First-principles data

r2SCAN meta-GGA predicts that Cu solute at the Σ5(210)[001] STGB in bcc Mo (substituted for the most compressed Mo atom, one solute atom per 0.89 nm² of grain boundary) (remark: this method missed its lab check) has an E_seg relative to a substitutional site in bulk Mo (negative if bound) of -0.67 eV.

RPBE predicts that Al at the Mo(110)/TaN(0001) coincidence interface with Ta-terminated WC-type TaN (interfacial solute density of one atom per 1.05 nm², 15:14 surface cells in coincidence at 0.4°, TaN side strained by 1.4% and -0.7%) (remark: not checked against measurements; an idealized interface, with no sites tried inside the TaN) has a segregation energy at the most stable site, relative to a substitutional site in bulk Mo (negative = favorable segregation) of -0.14 eV.

r2SCAN meta-GGA predicts that Ni segregant at the coincidence interface between Mo(110) and β-Si3N4(0001) (on the highest-compression Mo site, 1 solute per 1.05 nm², 15:2 surface-cell ratio, 19.5° in-plane rotation, Si3N4 under 3.6% and 1.5% strain) (remark: not checked against measurements; an idealized interface, with no sites tried inside the Si3N4) has an E_seg relative to a substitutional site in bulk Mo (negative if bound) of -0.01 eV.

RPBE predicts that interfacial Re in the Mo(110)/Al2O3(0001) coincidence interface (alpha polymorph of Al2O3, Al-terminated) (interfacial solute density of one atom per 0.77 nm², 11:4 surface cells in coincidence at 7.1°, Al2O3 side strained by 2.4% and -3.9%) (remark: not checked against measurements; an idealized interface, with no sites tried inside the Al2O3; the cell's two interfaces act on each other across the thin layer) has a segregation energy at the most stable site, relative to a substitutional site in bulk Mo (negative = favorable segregation) of -0.34 eV.

DFT (PBEsol) predicts that Cl at the Mo(110)/TiN(111) coincidence interface with N-terminated TiN (interfacial solute density of one atom per 0.98 nm², 14:13 surface cells in coincidence at 0.8°, TiN side strained by 0.2% and -2.7%) (remark: not checked against measurements; an idealized interface, with no sites tried inside the TiN) has a segregation energy at the most stable site, relative to a substitutional site in bulk Mo (negative = favorable segregation) of -1.03 eV.